With r²SCAN+rVV10, we obtain for triclinic Mg₃Zn₃S₂Te₄ [P1] a mixing energy relative to Zn₃STe₂ and Mg₃STe₂ in the Imm2 structure of 36.55 meV per atom.

With r2SCAN meta-GGA, we obtain for Ir2Ru [Immm] a bulk modulus of 367 GPa.

With r2SCAN meta-GGA, we obtain for rhombohedral In₂Ga₂TiN₅ [R3m] a V/N of 13.2 Å^3/atom.

With r2SCAN meta-GGA, we obtain for monoclinic ordered Zr₀.₅Ti₀.₅V₂Mo₃ [C2/m] a calculated density of 8.358 g/cc, an average nearest-neighbor distance of 2.608 Å, a unit-cell edge length a of 9.022 Å, a b of 6.218 Å, a unit-cell parameter c of 6.888 Å and a lattice angle β of the conventional cell of 109.2 degrees.